{"compound": "Hf4Zn2In5 intermetallic", "space_group": "P2/m, no. 10", "method": "r²SCAN", "formation energy from the elements [eV per atom]": -0.3}
{"compound": "W2Mo3S10", "space_group": "Cm", "method": "SevenNet-0+D3(BJ) (machine-learned potential)", "formation energy from the elements [eV per atom]": -1.0}
{"compound": "CoAuAgSn2 intermetallic", "space_group": "P3m1, no. 156", "method": "r²SCAN", "formation energy from the elements [eV per atom]": 0.2}
{"compound": "Hf2TiNbN4", "space_group": "R3m", "method": "GGA-PBEsol", "formation energy from the elements [eV per atom]": -1.7}
{"compound": "LaYAgZn intermetallic", "space_group": "F-43m, no. 216", "method": "MACE-MPA-0 (machine-learned potential)", "formation energy from the elements [eV per atom]": -0.3}
{"compound": "MoRu3 intermetallic", "space_group": "P63/mmc, no. 194", "method": "SevenNet-l3i5 (machine-learned potential)", "formation energy from the elements [eV per atom]": -0.1}
{"compound": "IrGeP", "space_group": "Pmn21, no. 31", "method": "optB86b-vdW", "remark": "doubtful: it includes the strain energy of another functional's geometry", "formation energy from the elements [eV per atom]": -0.5}
{"compound": "niobium tin telluride Nb2SnTe6", "space_group": "C2/m, no. 12", "method": "DFT-LDA", "formation energy from the elements [eV per atom]": -0.3}